Calculations on Si_2O≡Si dangling bond near the Si(001)/HfO$_{2}$ interface (0.4 Å into the Si from interface 1, the upper (001) face of Si against HfO2, total charge 0, reaction: Si• + H2O → Si-OH + H) with r²SCAN+rVV10 (remark: one path at one site in one model; the released atom ends up bonded, not free; HSE06 and r2SCAN have different tops; not checked against measurements) yield an E$_{TS}$ − E(DB⁰) − E(H$_{2}$O, gas) of 0.70 eV.
With r2SCAN, we obtain for a Ga dangling bond back-bonded to three N atoms near the interface of SiO$_{2}$ on the polar faces of Al$_{0.25}$Ga$_{0.75}$N (0.6 Å into the Al0.25Ga0.75N from interface 1, the metal face, (0001), of Al0.25Ga0.75N against SiO2, total charge 0, reaction: Ga• + H2O → Ga-OH + H) (remark: one path at one site in one model; the released atom ends up bonded, not free; more than one step, with one saddle converged; not checked against measurements) an E$_{TS}$ − E(DB⁰) − E(H$_{2}$O, gas) of -0.63 eV.
Calculations on an O3≡Si• dangling bond near the SiO$_{2}$/Si(110) interface (4.3 Å into the amorphous SiO2 from interface 2, total charge 0, reaction: Si• + H2O → Si-OH + H) with RPBE (remark: one path at one site in one model; an end point may not be fully relaxed; more than one step, with one saddle converged; r2SCAN's zero-point terms may not suit the hybrids; not checked against measurements) yield an E$_{TS}$ − E(DB⁰) − E(H$_{2}$O, gas) of 0.61 eV.
With RPBE, we obtain for an As dangling bond (backed by three Ga) near the interface of HfO$_{2}$ on GaAs(110) (1.2 Å into the GaAs from interface 2, the lower (110) face of GaAs against HfO2, total charge 0, reaction: As• + H2O → As-OH + H) (remark: one path at one site in one model; the released atom ends up bonded, not free; an end point may not be fully relaxed; more than one step, with one saddle converged; not checked against measurements) an E$_{TS}$ − E(DB⁰) − E(H$_{2}$O, gas) of 2.19 eV.